DFT results

We ran DFT-PBE on calcium iridate (space group Cmcm) and found that its theoretical density is 8.03 g/cm3, its ΔE vs. competing phases is -23 meV per atom, its cohesive energy (E_coh) is 5.40 eV atom⁻¹ and its total DOS at the Fermi energy is 0.47 per eV per atom.
When Ti2TaC2 (space group C2/m) is calculated with DFT-PBE, the theoretical density is 8.04 g/cm3, the ΔE vs. competing phases is -35 meV per atom, the cohesive energy (E_coh) is 7.66 eV atom⁻¹ and the total DOS at the Fermi energy is 0.29 per eV per atom.
We ran DFT-r2SCAN on KLaPdO4 (space group P4/nmm) and found that its theoretical density is 5.66 g/cm3, its cohesive energy (E_coh) is 4.78 eV atom⁻¹ and its total DOS at the Fermi energy is 0.14 per eV per atom.
When double perovskite La2CoFeO6 (space group P2_1/c) is calculated with DFT-r2SCAN, the theoretical density is 6.88 g/cm3 and the cohesive energy (E_coh) is 6.07 eV atom⁻¹.
When SeOBrCl3 (space group P1) is calculated with optB86b-vdW, the theoretical density is 2.92 g/cm3 and the ΔE vs. competing phases is 42 meV per atom.
Experiment gives K2SnBr6 (phase not stated) a density of 3.783 g/cm³. When cubic potassium hexabromostannate(IV) (space group Fm-3m) is calculated with vdW-DF-cx, the theoretical density is 3.82 g/cm3 and the ΔE vs. competing phases is 12 meV per atom.
When Cr2NbO6 (space group P4_2/mnm) is calculated with r2SCAN+U, the theoretical density is 5.21 g/cm3 and the total DOS at the Fermi energy is 0.212 per eV per atom.
When TaFeP (space group Pnma) is calculated with DFT (LDA), the theoretical density is 12.27 g/cm3 and the total DOS at the Fermi energy is 0.24 per eV per atom.
We ran DFT-r2SCAN on BiCu3Mn4O12 (space group Im-3) and found that its theoretical density is 6.99 g/cm3, its cohesive energy (E_coh) is 4.61 eV atom⁻¹ and its total DOS at the Fermi energy is 0.20 per eV per atom.
Measurements on CoB (Pnma) find a density of 7.25 g/cm³ (single crystal, 291 K, specific gravity). We ran DFT-PBE on cobalt monoboride (space group Cmcm) and found that its theoretical density is 7.42 g/cm3, its cohesive energy (E_coh) is 6.01 eV atom⁻¹ and its total DOS at the Fermi energy is 0.35 per eV per atom.
When Li3Ni4O8 (space group C2/m) is calculated with r2SCAN+U, the theoretical density is 4.84 g/cm3 and the ΔE vs. competing phases is 19 meV per atom.
When BaOsCl6 (space group P-1) is calculated with r2SCAN+rVV10, the theoretical density is 4.27 g/cm3, the ΔE vs. competing phases is 43 meV per atom and the cohesive energy (E_coh) is 3.85 eV atom⁻¹.
When V2MoO8 (space group P2_1/m) is calculated with r2SCAN+rVV10, the theoretical density is 3.81 g/cm3, the ΔE vs. competing phases is 27 meV per atom and the cohesive energy (E_coh) is 5.84 eV atom⁻¹.
We ran r2SCAN+U on MnTi3O6 (space group P1) and found that its theoretical density is 4.51 g/cm3 and its ΔE vs. competing phases is 16 meV per atom.
When CrMoO3 (space group R3c) is calculated with DFT-r2SCAN, the theoretical density is 6.14 g/cm3, the ΔE vs. competing phases is 133 meV per atom and the cohesive energy (E_coh) is 5.56 eV atom⁻¹.
We ran DFT-r2SCAN on RbKP2O6 (space group C2) and found that its theoretical density is 2.83 g/cm3, its ΔE vs. competing phases is 19 meV per atom and its cohesive energy (E_coh) is 4.96 eV atom⁻¹.
We ran DFT-PBE on TaCo3B2 (space group R-3m) and found that its theoretical density is 10.77 g/cm3, its ΔE vs. competing phases is -41 meV per atom, its cohesive energy (E_coh) is 6.45 eV atom⁻¹ and its total DOS at the Fermi energy is 0.33 per eV per atom.
We ran r2SCAN+rVV10 on Cs3Cr2H3F6 (space group R3m) and found that its theoretical density is 4.12 g/cm3, its ΔE vs. competing phases is 42 meV per atom and its cohesive energy (E_coh) is 3.81 eV atom⁻¹.
We ran DFT-r2SCAN on KFe2GeAs (space group I4mm) and found that its theoretical density is 4.54 g/cm3, its cohesive energy (E_coh) is 3.52 eV atom⁻¹ and its total DOS at the Fermi energy is 0.378 per eV per atom.
We ran DFT-r2SCAN on HfFe3Ir8 (space group P-62m) and found that its theoretical density is 18.26 g/cm3, its ΔE vs. competing phases is 172 meV per atom, its cohesive energy (E_coh) is 6.66 eV atom⁻¹ and its total DOS at the Fermi energy is 0.94 per eV per atom.
When Te2Br6 (space group C2/m) is calculated with rev-vdW-DF2, the theoretical density is 4.27 g/cm3, the ΔE vs. competing phases is 61 meV per atom and the total DOS at the Fermi energy is 0.10 per eV per atom.
We ran DFT-PBEsol on ScCoH6 (space group R-3m) and found that its theoretical density is 3.53 g/cm3.
Experiment gives CaGa2Se4 (BaIn2Se4 type, Fddd) a density of 4.68 g/cm³ (directly measured density). We ran r2SCAN+rVV10 on CaGa2Se4 (space group I-4) and found that its theoretical density is 4.54 g/cm3, its ΔE vs. competing phases is 53 meV per atom and its cohesive energy (E_coh) is 3.85 eV atom⁻¹.
As measured, PtBr2 (phase not stated) has a density of 6.65 g/cm³ (298 K). We ran r2SCAN+D4 on platinous bromide (space group C2/m) and found that its theoretical density is 7.13 g/cm3 and its ΔE vs. competing phases is 54 meV per atom.
When Fe7SnN2 (space group P4/mmm) is calculated with DFT-PBE, the theoretical density is 8.08 g/cm3, the ΔE vs. competing phases is 23 meV per atom, the cohesive energy (E_coh) is 4.84 eV atom⁻¹ and the total DOS at the Fermi energy is 0.80 per eV per atom.
We ran DFT-r2SCAN on RbYHgTe3 (space group Cmcm) and found that its theoretical density is 5.79 g/cm3, its ΔE vs. competing phases is 1 meV per atom and its cohesive energy (E_coh) is 3.20 eV atom⁻¹.
When CaSiF6 (phase not stated) is measured, the density is 2.662 g/cm³ (290.7 K). When calcium fluosilicate (space group Fm-3m) is calculated with DFT-PBE, the theoretical density is 2.40 g/cm3 and the cohesive energy (E_coh) is 5.16 eV atom⁻¹.
We ran r2SCAN+rVV10 on K3O(NO2) (space group Pmm2) and found that its theoretical density is 2.21 g/cm3, its ΔE vs. competing phases is 73 meV per atom and its cohesive energy (E_coh) is 3.38 eV atom⁻¹.
We ran DFT-r2SCAN on LiFe4P (space group I422) and found that its theoretical density is 6.39 g/cm3, its cohesive energy (E_coh) is 3.99 eV atom⁻¹ and its total DOS at the Fermi energy is 0.349 per eV per atom.
When ZnCoAl4O8 (space group F-43m) is calculated with r2SCAN+U, the theoretical density is 4.51 g/cm3 and the ΔE vs. competing phases is 0 meV per atom.
When MnFeF4 (space group I4_1md) is calculated with r2SCAN+U+rVV10, the theoretical density is 4.11 g/cm3 and the ΔE vs. competing phases is 5 meV per atom.
We ran DFT-r2SCAN on Be3P4O13 (space group P1) and found that its theoretical density is 2.40 g/cm3, its ΔE vs. competing phases is 18 meV per atom and its cohesive energy (E_coh) is 5.64 eV atom⁻¹.